DFT results

| compound | case | method | remark | lg of the uptake rate on TiN(100) relative to that on SiO₂, at 150 °C |
|---|---|---|---|---|
| bare TiN(100) surface versus an amorphous SiO₂ surface with 4.1 OH per nm² | initial uptake of tricarbonyl(trimethylenemethane)ruthenium after the inhibitor benzenethiol (100 Pa; a layer with a one-molecule gap in each cell wherever it stays), precursor at 10 Pa | transition-state theory on rev-vdW-DF2//r²SCAN+rVV10 (no better than guessing on published processes) | this method missed its lab check on sticking probabilities; first steps on ideal surfaces, not a film's selectivity; one patch of a glass that a learned potential made; the reference surface relaxed to a lower form; the slab has a lower form; this approach missed its lab check on selectivity; uptake on TiN(100) is rough | -4.8 |